With r2SCAN on r2SCAN+rVV10 geometries, we obtain for a surface Ir atom (bonded to H and 9 Ir; 0.1 Å above the adsorbate-free surface's top heavy atom) beside the adsorbed product of the step Pt(MeCp)Me3 → C9H15Pt* + H* (Pt(MeCp)Me3 dissociates at a C-H bond of the ring's methyl) on adsorbate-free Ir(111) (areal coverage of 0.98 per square nanometer) (remark: the product may have lower forms) a Bader charge of Ir (ground state) of -0.03 e and a Bader charge of Ir (with the core hole, counting its charge) of -0.21 e.